Computed values

Compound & Symmetry & Theory & Result \\
\hline
monoclinic LuY(BO3)2 & P2_1 & DFT (PBE) & volume 12 Å³ per atom \\
RaBaPo2 & Amm2 & r2SCAN meta-GGA & density 7.11 g/cm³; energy above competing phases 109 meV/atom; cohesive energy 3.68 eV/atom \\
rhombohedral YRh2Si & R-3m & DFT (PBE) & magnetic moment 0.0 μB per atom \\
monoclinic RuClF4 & C2/m & r2SCAN+rVV10 & volume 15 Å³ per atom \\